Calculated properties

## B-Nb2O5 (C2/c), Zr on Nb's site
HSE06 results
displacement of Zr from the lattice site in charge state +1: 0.14 Å